Simulation summary

At the PET-OMAD-S (machine-learned potential) level, monoclinic Hf1 S4 Se4 Zr3 (C2) shows a ΔE_mix vs. C222 HfZr3S8 and C222 HfZr3Se8 of 16.21 meV atom⁻¹.